Computed values

r2SCAN run on Na8Tl7Ni8InF48 (P312), (0001) surface finished: surface formation energy = 0.30 J m-2
r2SCAN run on ZnMoO4 (P-1), (001) surface finished: surface formation energy = 0.37 J m-2
r2SCAN run on KSrBiHfO6 (F-43m), (100) surface (remark: may be polar) finished: surface formation energy = 1.13 J m-2
r2SCAN run on MnFe4SiB2 (112) (I4/mcm) finished: surface formation energy = 2.41 J m-2
r2SCAN run on Sc2Nb3Si3 (312) (Cmcm) finished: surface formation energy = 2.01 J m-2
r2SCAN run on zinc-blende Ge0.5Si0.5 (100) (F-43m) (remark: may be polar) finished: surface formation energy = 1.33 J m-2
r2SCAN+rVV10 run on Cs2HgTe (111) (Fm-3m) finished: surface formation energy = 0.25 J m-2
r2SCAN+rVV10 run on Cs6BaBr8 (01-12) (R-3) finished: surface formation energy = 0.23 J m-2
r2SCAN run on YCo3Si2 (P6/mmm), (11-21) surface, no spin finished: surface formation energy = 2.17 J m-2
r2SCAN+rVV10 run on Sb8Te3 (01-18) (R-3m) finished: surface formation energy = 0.47 J m-2
PBEsol run on Lu3Pd2Ga9 (100) (Immm) finished: surface formation energy = 1.20 J m-2
r2SCAN run on Ti2NbAl (Cmcm), (021) surface finished: surface formation energy = 2.32 J m-2
r2SCAN run on CeRuAl (Pnma), (001) surface finished: surface formation energy = 1.32 J m-2
r2SCAN run on MnCo2Ga4 (312) (P4/mmm) finished: surface formation energy = 1.56 J m-2
r2SCAN run on Mg16Cd7GeTe8Se16 (Pm), (010) surface finished: surface formation energy = 0.29 J m-2
r2SCAN run on chromium(II) orthosilicate (001) (Fddd) finished: surface formation energy = 1.10 J m-2